Computed values

| Formula | Symmetry | System | Theory | Calculated band gap [eV] | lab value |
|---|---|---|---|---|---|
| monoclinic ordered Cd0.25Mg0.5Zn0.25Te | Pm | - | HSE06 | 2.4 | - |
| orthorhombic CaCl2 (010) | Pnnm | 16.2 Å thick film | r²SCAN | 5.9 | bulk CaCl2 (Pnnm): band gap 10.5 eV (single crystal, XPS and quantum yield) |
| AgAlOSe | R3m | - | PBE+D3(BJ) | 0.0 | - |
| rhombohedral ordered Ge2.5Si0.5N4 | R-3m | - | HSE06@PBE | 3.4 | - |
| monoclinic Sn3S2Se4 | C2/m | - | HSE06@PBE | 1.5 | - |
| hexagonal Ag2O | P-3m1 | (11-20) surface, 4.6 Å film | PBEsol | 0.0 | Ag2O (Pn-3m): band gap 1.46 eV (p-type) |
| orthorhombic indium gallium arsenide (In2GaAs3) | Imm2 | (100) face, 8.4 Å thick film | LDA | 0.9 | - |
| rhombohedral bismuth gallium oxide (BiGaO3) | R3c | (11-20) face, 5.5 Å thick film | PBEsol | 2.5 | - |
| monoclinic hafnium selenide (HfSe2) | P21/c | - | LDA | 0.3 | HfSe2 (CdI2 type, P-3m1): band gap 1.13 eV (indirect, optical absorption) |
| rhombohedral Mg-Ni-Zn-Sn compound Mg2NiZnSn2 (11-20) | R3m | 8.7 Å thick film | PBEsol | 0.0 | - |
| monoclinic ordered Ge0.125Si0.875 | C2/m | - | PBE | 0.6 | - |
| rock-salt ZrN | Fm-3m | (110) surface, 8.1 Å film | PBEsol | 0.0 | bulk ZrN (NaCl type, Fm-3m): band gap 0 eV (a metal, no gap) |
| monoclinic ordered LiGa0.5Al0.5O2 (010) | C2/m | 4.3 Å thick film | HSE06@PBE | 3.6 | - |
| nickeline (NiAs) | P63/mmc | (11-20) surface, 3.6 Å film | vdW-DF-C09 | 0.0 | bulk NiAs (niccolite, P63/mmc): band gap 0 eV (metallic, no gap) |
| orthorhombic hafnium tantalum silicide (HfTa2Si6) | C222 | (001) face, 6.6 Å thick film | PBE | 0.0 | - |
| trigonal magnesium zinc cadmium telluride (Mg3ZnCd2Te6) | P31m | - | HSE06 | 2.2 | - |